DFT results

Compound	Symmetry	System	Theory	Result
RbCsIBr	Imm2	-	PBEsol	harmonic mean of the directional hole effective masses 1.167 m_e; Hill shear modulus 4.98 GPa; Young's modulus E in the Hill approximation 12.98 GPa; highest phonon frequency at q = 0 for the cell used in the calculation 87.87 1/cm; energy of mixing ΔE$_{mix}$ (reference states: CsRbBr$_{2}$ and CsRbI$_{2}$, both in space group P$\bar{6}$m2) 8.452 meV per atom; Hill-averaged Poisson ratio 0.304
ScBe$_{5}$	P6/mmm	-	HSE06	theoretical band-gap energy 0.0 eV
fluorine	R$\bar{3}$m	-	LDA	atomic volume 12 Å³/atom
CsBiSTe	R3m	-	PET-OMat-S+D3(BJ) (machine-learned potential)	Hill shear modulus 16.73 GPa; Young's modulus E in the Hill approximation 42.79 GPa; elastic modulus C$_{11}$ 55.39 GPa; elastic modulus C$_{12}$ 17.09 GPa; elastic modulus C$_{13}$ 22.27 GPa; elastic modulus C$_{33}$ 56.67 GPa
AuPdSrSi$_{2}$	I$\bar{4}$m2	+1.2% uniaxial strain along [110]	r²SCAN+SOC	atomic volume 19 Å³/atom
TiZrSe$_{2}$Te$_{2}$	P3m1	-0.5% uniaxial strain along [11-20]	r²SCAN+D3(BJ)	a-axis lattice constant 3.772 Å; c 12.90 Å; mass density 5.785 g/cm3; mean distance to the closest neighbouring atom 2.686 Å; smallest first-neighbour distance of tellurium 2.803 Å; longest Te bond length in the first coordination shell 2.894 Å
MgTaNi2	P4/mmm	-	PBEsol	incompressibility 115 GPa
CrTa$_{5}$	P$\bar{3}$m1	-	r2SCAN	lowest optical phonon frequency at Γ (imaginary shown as negative) 103.9 1/cm